First-principles data

Nb3Ir5 (Amm2)
functional: PBEsol
frequency of the lowest Γ-point optical mode (negative values denote imaginary frequencies): 105.6 cm^-1

Mg3Ga (Pm-3m)
functional: PBEsol
frequency of the lowest Γ-point optical mode (negative values denote imaginary frequencies): 132.8 cm^-1
electron-phonon coupling constant λ: 0.476
electron mean free path λ (300 K): 12.00 nm